amorphous SiO2 with 4.1 OH per nm², reaction O-H* + (O)2AlMe* → (O)3Al* + CH4 (later ligand exchange; following O-H* + AlMe3 → O-AlMe2* + CH4 and then O-H* + O-AlMe2* → (O)2AlMe* + CH4; the grafted Al is bonded to two O and one OH of the surface), 1.45 nm² cell | RPBE//r²SCAN+rVV10 (remark: r2SCAN+rVV10 missed its lab check on barriers; one patch of a glass that a learned potential made) | activation barrier: 1.07 eV
clean Mo(110), reaction CoCp(CO)2 → Co(C5H5)(CO)* + CO* (dissociative adsorption), 1.12 nm² surface cell | rev-vdW-DF2//r²SCAN+rVV10 (remark: r2SCAN+rVV10 missed its lab check on barriers) | activation barrier (from the adsorbed state): 0.24 eV | transition-state energy (relative to the separated reactants): -3.87 eV | reverse barrier: 0.31 eV
amorphous Si$_3$N$_4$ network, reaction Si-N + NH3 → Si-NH2 + H-N of one molecule with one Si-N bond, single typical site: bond length 1.84 Å, Si under attack with 4 N neighbors, departing N with 3 Si neighbors and angles to the bond of 102° and 118° | rev-vdW-DF2 on r²SCAN+rVV10 geometries (remark: barely checked against measurements; a learned potential made the glass; other bonds change too; probably about 0.2 eV too low, to judge by coupled cluster on molecules; the highest of 2 saddles; the molecule is no longer intact at the start; a higher saddle may lie on the way) | activation barrier (from the molecule's lowest state beside the bond): 0.48 eV
AlN(10-10) fully covered by NH$_2$ on the top Al sites and H on the top N sites, one per site, reaction N-H* + AlMe2(OiPr) → N-AlMe(OiPr)* + CH4 (first ligand exchange), 0.93 nm² surface cell | ωB97M-V//r²SCAN+rVV10 (remark: r2SCAN+rVV10 missed its lab check on barriers; a higher saddle may lie on the way; other bonds change too) | activation barrier (from the adsorbed state): 1.37 eV | transition-state energy (relative to the separated reactants): -0.41 eV | reverse barrier (from the adsorbed products): 2.28 eV